Simulation summary

[r2SCAN meta-GGA] Hf2TiCN2 [Imm2]: resistivity at 300 K = 17.1 μΩ cm
[DFT (PBEsol)] ScAu4In [Cmmm], on the lattice of YAu4In: resistivity at 300 K = 19.3 μΩ cm
[r2SCAN meta-GGA] La3PdAl3Si2 [P-62m]: resistivity at 300 K = 122.7 μΩ cm
[r2SCAN meta-GGA] Ir2MgGa [Fm-3m]: resistivity at 300 K = 2.8 μΩ cm
[r2SCAN meta-GGA] SrAg5Zn [I-4m2]: resistivity at 300 K = 14.1 μΩ cm
[DFT (PBEsol)] TaNb5 [Cmmm]: resistivity at 300 K = 19.0 μΩ cm
[r2SCAN meta-GGA] SrLaSi4 [I-4m2]: resistivity at 300 K = 28.0 μΩ cm
[DFT (PBEsol)] ordered ScTe0.5S0.5 [P6_3/mmc], -1.2% (0001) biaxial strain: resistivity at 300 K = 23.5 μΩ cm